| Crystal | Space group | Case | Method | Remark | Result | experimental value |
|---|---|---|---|---|---|---|
| orthorhombic Al4MoRu | Cmmm, orthorhombic | (100) facet, film 9.1 angstroms in thickness | vdW-DF-cx | - | average DOS within approximately ±0.2 eV of the Fermi level 0.861 states/eV per atom | - |
| fcc Pd | - | (111) facet, film 4.5 angstroms in thickness | PBE | doubtful: it includes the strain energy of another functional's geometry | surface energy σ 1.29 J/m^2 | Pd (fcc, Fm-3m): mean surface energy = 2.1 J/m² |
| Mg2SSb2Se5 | - | freestanding sheet | r2SCAN | doubtful: it includes the strain energy of another functional's geometry | mixing energy relative to isostructural MgSbSe3 and MgSbS3 sheets 0.502 meV atom⁻¹ | - |
| orthorhombic Cd2Hg3Se2Te3 | Imm2, orthorhombic | (100) facet, film 4.5 angstroms in thickness | PBEsol | - | calculated energy gap 1.34 eV | - |
| orthorhombic O5Ta2 | Pmmn, orthorhombic | (010) facet, film 13.0 angstroms in thickness | PBEsol | - | nearest-neighbor distance averaged over all atoms 1.928 Å; film thickness measured between the outermost atomic centers 11.01 Å; shortest interatomic distance 1.880 Å | - |
| orthorhombic ordered Zr0.25Ti0.75O2 | Cmmm, orthorhombic | neutral zirconium-on-titanium antisite (site 1 of 2), 48-atom host supercell, chemical potentials taken from the elemental phases | r2SCAN | - | defect formation energy -0.97 eV | - |
| ScNbO4 | P21 | neutral O interstitial, 24-atom cell, from the pure elements | MACE-MPA-0 (machine-learned potential) | - | defect formation energy 0.46 eV | - |
| In2PAs | - | (11-20) film, about 10 Å thick ({110} on the underlying cubic axes) | PBEsol | - | vacuum work function 4.59 eV | - |